formula & symmetry & system & method & result \\
\hline
Ta$_{5}$BGe$_{3}$ & P6$_{3}$/mcm & - & DFT-r2SCAN & cell parameter a 7.682 angstrom; cell parameter along the c axis 5.334 angstrom \\
MnFeSn4 & I422 & - & DFT-r2SCAN & cell parameter a 6.694 angstrom; cell parameter along the c axis 5.382 angstrom \\
ferroelectric LiNbO$_{3}$ & - & Ca at the Li position ($\mathrm{Ca_{Li}}$), 1 in 8 & DFT-r2SCAN & cell parameter a 5.239 angstrom; cell parameter along the c axis 13.79 angstrom; ⟨d⟩ from the doped site to its 6 NNs 2.359 angstrom; relative change in volume per atom 3.254 % \\
Fe$_{2}$Pd$_{9}$Ni & P4/mmm & - & DFT-r2SCAN & cell parameter a 3.853 angstrom; cell parameter along the c axis 11.56 angstrom \\
Pb$_{6}$S$_{5}$Te & P$\bar{3}$m1 & - & DFT-r2SCAN & cell parameter a 4.293 angstrom; cell parameter along the c axis 21.00 angstrom \\
Ti$_{4}$Ir$_{3}$ & P6$_{3}$/m & - & DFT-r2SCAN & cell parameter a 7.519 angstrom; cell parameter along the c axis 4.433 angstrom; D$_{calc}$ 11.76 g/cc; average nearest-neighbor distance 2.533 angstrom; min. internuclear distance 2.497 angstrom \\
IrCu$_{8}$ & I4/mmm & - & DFT-r2SCAN & cell parameter a 7.635 angstrom; cell parameter along the c axis 3.662 angstrom; D$_{calc}$ 10.90 g/cc; average nearest-neighbor distance 2.517 angstrom; min. internuclear distance 2.497 angstrom \\
Ta$_{7}$Mo & P$\bar{1}$ & - & DFT-r2SCAN & cell parameter a 3.272 angstrom; lattice parameter b 4.654 angstrom; cell parameter along the c axis 9.716 angstrom \\
Ni$_{3}$Ge$_{2}$ & P2/c & - & DFT-r2SCAN & cell parameter a 3.783 angstrom; lattice parameter b 6.690 angstrom; cell parameter along the c axis 4.944 angstrom \\
FePtNi & C2 & - & DFT-r2SCAN & cell parameter a 4.554 angstrom; lattice parameter b 7.845 angstrom; cell parameter along the c axis 4.603 angstrom; D$_{calc}$ 13.38 g/cc; average nearest-neighbor distance 2.561 angstrom; conventional-cell β 110.8 deg \\
MgCu2SiSe4 & Pmn21 & Fe substituting for Mg, 1 in 8 & DFT-HSE06 & cell parameter a 7.970 angstrom; lattice parameter b 6.830 angstrom; cell parameter along the c axis 6.533 angstrom; ⟨d⟩ from the doped site to its 4 NNs 2.517 angstrom; relative change in volume per atom -0.337 % \\
YIr$_{2}$ & P6$_{3}$/mmc & Ta at the Y position ($\mathrm{Ta_{Y}}$), 8.33% Ta & DFT-r2SCAN & cell parameter a 5.316 angstrom; cell parameter along the c axis 8.654 angstrom; ⟨d⟩ from the doped site to its 16 NNs 3.103 angstrom; relative change in volume per atom -0.890 % \\
NbW$_{3}$S$_{6}$Se$_{2}$ & P3m1 & - & r2SCAN+D3(BJ) & cell parameter a 3.240 angstrom; cell parameter along the c axis 24.99 angstrom \\
NaCr$_{5}$Se$_{8}$ & C2/m & - & DFT-r2SCAN & cell parameter a 19.06 angstrom; lattice parameter b 3.665 angstrom; cell parameter along the c axis 8.986 angstrom \\
wurtzite-derived BeSiN$_{2}$ & - & Pd at the Si position ($\mathrm{Pd_{Si}}$), 1 in 16 & DFT-r2SCAN & cell parameter a 5.008 angstrom; lattice parameter b 5.777 angstrom; cell parameter along the c axis 4.674 angstrom; ⟨d⟩ from the doped site to its 4 NNs 2.003 angstrom; relative change in volume per atom 1.381 % \\
MnK2H6 & Fm-3m, #225 & manganese-site rhenium, 1 in 4 & DFT-r2SCAN & cell parameter a 8.273 angstrom; ⟨d⟩ from the doped site to its 6 NNs 1.700 angstrom; relative change in volume per atom 4.761 % \\
SrPd$_{2}$S$_{4}$ & P2$_{1}$/m & - & DFT-r2SCAN & cell parameter a 6.559 angstrom; lattice parameter b 6.778 angstrom; cell parameter along the c axis 7.043 angstrom \\
MgZn3Si2O8 & Imm2 & - & DFT-HSE06 & cell parameter a 5.626 angstrom; lattice parameter b 5.764 angstrom; cell parameter along the c axis 8.440 angstrom \\
Cd$_{7}$S$_{2}$Te$_{5}$ & R3m & - & DFT-r2SCAN & cell parameter a 4.500 angstrom; cell parameter along the c axis 77.28 angstrom \\
Ba$_{2}$LaTaO$_{6}$ & R$\bar{3}$ & Ce at the Ba position ($\mathrm{Ce_{Ba}}$), 25% Ce & DFT-PBEsol & cell parameter a 6.125 angstrom; cell parameter along the c axis 14.38 angstrom; ⟨d⟩ from the doped site to its 3 NNs 2.395 angstrom; relative change in volume per atom -1.759 % \\
TiPd & - & (010) surface slab, about 11 Å thick (on the ordered crystal's own axes) & DFT-PBEsol & cell parameter a 2.755 angstrom; lattice parameter b 4.854 angstrom; average nearest-neighbor distance 2.638 angstrom; thickness t measured between outermost atomic centres 8.962 angstrom \\
Zr$_{2}$PS$_{2}$ & R$\bar{3}$m & I at the S position ($\mathrm{I_{S}}$), 1 in 14 & r2SCAN+D3(BJ) & cell parameter a 3.686 angstrom; cell parameter along the c axis 27.20 angstrom; ⟨d⟩ from the doped site to its 3 NNs 2.952 angstrom; relative change in volume per atom 2.604 % \\
α-AlF$_{3}$ & - & Cl at the F position ($\mathrm{Cl_{F}}$), 1 in 24 & DFT-HSE06 & cell parameter a 5.025 angstrom; cell parameter along the c axis 12.62 angstrom; ⟨d⟩ from the doped site to its 2 NNs 2.182 angstrom \\
HgZn$_{2}$Se$_{2}$Te & P3m1 & - & DFT-HSE06 & cell parameter a 4.249 angstrom; cell parameter along the c axis 10.39 angstrom; D$_{calc}$ 6.305 g/cc; average nearest-neighbor distance 2.520 angstrom; min. internuclear distance 2.457 angstrom \\